Calculated properties

Crystal, Symmetry, Case, Method, Remark, Result
Al_ads on Al-terminated D0_22-Al₃Nb(101), -, "non-reconstructed surface, lowest-γ termination", PBEsol, not checked against measurements; this ideal face wouldn't be stable in equilibrium, "E_f,eff (300 °C, stoichiometric bulk reference) 0.37 eV"
[Zr(H₂PO₂)(OH)₃(H₂O)₂](aq), -, "distorted octahedral, singlet, ligand bound by 1 O; ligand, in any protonation state: hypophosphite", ωB97M-V/SMD//B3LYP-D4 with no outer waters, -, energy of the highest occupied molecular orbital -10.598 eV; lowest unoccupied molecular orbital (LUMO) energy (state may be diffuse) 0.627 eV; solvation energy from a continuum solvent model -161.3 kJ/mol; molecular electric dipole moment 10.01 D
fluorinated m-HfO₂(1̄11) with 18.3 F/nm², -, "reaction Hf* + 4 F* + PMe3(g) → Hf vacancy + HfF4(PMe3)(g) at a top Hf atom (originally bonded to already come out onto the surface, 6.3 Å from its site, and has 6 F), with surface reconstruction, 1.31 nm² surface cell", RPBE//r2SCAN+rVV10, "not checked against measurements; the surface has many rebuilt forms, and lower ones may exist; the surface is metastable, as it has a lower form", energy of the overall reaction per atom removed 0.47 eV
HfO₂/nitrided SiO₂/Si(001), -, O atom (bonded to 2 Si at 1.62 to 1.71 Å with an angle of 148°; 1.7 Å from the defect's centre; at the Si/SiO2 interface at the channel's lower face) at a Si dangling bond (backed by two Si and one O) (charge -1; at the Si/SiO2 interface at the channel's lower face) in a stack, HSE06 ΔSCF, atoms' shifts narrowly missed their lab check; one small model of the interface, O 1s chemical shift relative to the same atom in the absence of the defect -1.10 eV
silicon-I, -, "Sn-F pair (Sn_Si–Fᵢ), charge 0, spin 1/2, about Cs symmetry, nucleus: F with 1 Si at 1.66 Å and 1 Sn at 2.20 Å, part of the defect, 2.2 Å from the atom with the most spin", PBEsol on HSE06 geometries, this charge is never the stable one; probably depends on the cell's size; in a test radical the isotropic part was over 25% off the all-electron value, a_iso(¹⁹F) 157 MHz; axial component b of the fluorine-19 hyperfine interaction (A∥ = a_iso + 2b) 5.73 MHz
interfacial Bi in the Cu(111)/bcc-Ta(110) coincidence-lattice supercell, -, "most stable site, one solute atom per 0.78 nm², matched at 14:10 surface cells, rotated by 10.2°, Ta strained by 3.1% and -2.7%", r2SCAN, "an idealized interface, with no sites tried inside the Ta", distance between the bismuth solute and its closest copper neighbor 2.62 Å; distance between the bismuth solute and its closest tantalum neighbor 2.82 Å; Bi solute charge from Bader analysis -0.19 e; V_Vor(Bi solute) 15.2 Å^3
hydrogen transfer from adsorbed CH₂NH₂ to the Si-terminated HfSi(210) surface (b < c < a setting) to form adsorbed CHNH₂, -, -, r2SCAN+rVV10//rev-vdW-DF2, not checked against measurements, "reaction energy relative to isolated adsorbed species, without coadsorbate interactions -0.24 eV"
"(Li, Hf)-codoped w-AlN with Li on 4.17% and Hf on 8.33% of cation sites", -, "fully relaxed, single Al₄₂Hf₄Li₂N₄₈ SQS", r2SCAN+rVV10, -, static dielectric tensor component ε_11 = ε_22 at constant strain (3 ∥ c) 8.33; static dielectric tensor component ε_33 at fixed strain 10.44
RP-type layered perovskite Ca₃Ti₂O₇, -, "(001) film at 0% biaxial strain, space group Cmc21, the ideal Ruddlesden-Popper cell's axes a ≤ b, single domain at 0 K and fixed strain", LDA, "the same calculation in r2SCAN+rVV10 missed its lab check; the cell is polar, so this may be a frozen ferroelectric's response", "out-of-plane dielectric constant between fields of ±1 MV/cm 24.8; electric-field-induced polarisation normal to the film plane at 1 MV/cm 2.11 μC/cm2; ESD (1 MV/cm, field normal to film) 1.05 J/cm³"
gaseous SiH(OMe)⁻, -, "doublet, anion of: hydrido(methoxo)silicon", ωB97X-D3(BJ), -, Si Hirshfeld charge -0.45 e; Hirshfeld (stockholder) charge of the terminal H directly attached to the central Si -0.17 e; q_Hirshfeld(OMe) -0.38 e; Hirshfeld spin density on Si 0.84; Hirshfeld N_α − N_β for the terminal H on the central Si 0.04; Hirshfeld spin population on the methoxo ligand 0.11
pair of neutral O and Hg atoms in vacuum, -, "lowest-energy state found, with respect to the isolated atoms", scalar-relativistic PBE0, not checked against measurements, interatomic potential at 0.5 Å 988.5 eV; interatomic potential at 0.6 Å 543.8 eV; interatomic potential at 0.7 Å 310.9 eV; interatomic potential at 0.8 Å 184.3 eV; interatomic potential at 0.9 Å 111.7 eV; interatomic potential at 1 Å 67.92 eV
"free-standing SnO₂(001) thin film (rutile, P42/mnm, 8 cation layers)", -, pristine surface, r2SCAN+rVV10, not checked against measurements, ECoN in cation layer 1 from the surface (mean of both sides) 4.0; ECoN in cation layer 2 from the surface (mean of both sides) 5.9; ECoN in cation layer 3 from the surface (mean of both sides) 6.0; ECoN in cation layer 4 from the surface (mean of both sides) 6.0
Ba₅Al₅Pb, "P6̄m2, No. 187", r2SCAN-relaxed structure, HSE06 + Boltzmann transport with a constant mean free path, the same calculation in r2SCAN missed its lab check, effective carrier density derived from the magnitude of the averaged Hall coefficient at 295 K 0.947 ×10²² cm⁻³; μ_H/λ at 295 K (mean free path λ in nm) 1.35 cm2/V·s
zinc-blende GaAs, F-43m, "O on As's site next to a vacancy of Ga, in its lowest form at each charge", HSE06, -, "change in defect formation energy at -1.5% volumetric strain under hydrostatic deformation, charge state -2, Fermi level at the VBM -226 meV; change in defect formation energy at +1.5% volumetric strain under hydrostatic deformation, charge state -2, Fermi level at the VBM 201 meV; formation energy shift for q = -2 at E_F = E_V under -2% in-plane biaxial strain on (001), energetically preferred orientation -550 meV; formation energy shift for q = -2 at E_F = E_V under +2% in-plane biaxial strain on (001), energetically preferred orientation -6 meV; formation energy at -1% strain under [110] uniaxial stress relative to the unstrained crystal, charge state -2, energetically most favourable orientation, Fermi level at the valence band maximum -236 meV; formation energy at +1% strain under [110] uniaxial stress relative to the unstrained crystal, charge state -2, energetically most favourable orientation, Fermi level at the valence band maximum -26 meV"
clean (111) surface of rhodium, -, "C atom (in C4H4S; bonded to H and C, and to 2 Rh of the surface) of reacted thiophene (rearranged), adsorbed at an areal density of 1.01/nm²", RPBE ΔSCF on r2SCAN+rVV10 geometries, not checked against measurements; other products may be lower, "core-level C 1s binding-energy shift (relative to C bonded to H, C and S in gaseous thiophene, after adding the adsorbate-free surface's work function) -2.09 eV"
(101̄0) face of AlN whose topmost Al atoms each carry one NH₂ and whose topmost N atoms each carry one H, -, "band of the rock of NH2 bonded to Al (mixed with the wag of NH2 bonded to Al; the higher in wavenumber of 2 such; one mode per cell) at the reacting site after the step N-H* + HfCl4 → N-HfCl3* + HCl, 0.9 nm² surface cell", r2SCAN+rVV10, noisy force constants; the product may have lower forms, ν̃_harm 775 1/cm; harmonic frequency of the deuterated isotopologue (D replacing H) 582 1/cm